With BEEF-vdW + harmonic transition-state theory on rescaled rev-vdW-DF2 geometries and vibrations, we obtain for inward transport of oxygen atoms at the (111)-oriented platinum surface (2.1 O atoms per nm², from the lowest-energy adsorption site to the lowest-energy subsurface site at depth ≤ 2.15 Å) a common logarithm of the first-order rate constant (s⁻¹) at 200 °C of -20.2, a common logarithm of the first-order rate constant (s⁻¹) at 300 °C of -14.4 and a common logarithm of the first-order rate constant (s⁻¹) at 400 °C of -10.3.

Calculations on the reaction Ta-O + HF → Ta-F + H-O of one molecule with one Ta-O bond in Ta2O5 in the amorphous state (for one representative 2.07 Å Ta–O bond, attacked Ta coordinated by 6 O, leaving O by 3 Ta, at 106° and 106° to the breaking bond) with transition-state theory on r²SCAN+rVV10 (remark: not checked against measurements; a learned potential made the glass; other bonds change too; may be several orders of magnitude too high; the search is unsure in glasses with a metal; the attacked bond doesn't fully break; a higher saddle may lie on the way; no tunnelling or back reaction) yield a log₁₀ k (k in s⁻¹, from the reactant complex, 25 °C) of -13.1 and a log₁₀ k_eff (effective rate per bond in s⁻¹, equilibrium with 1 bar gas, 25 °C) of -16.4.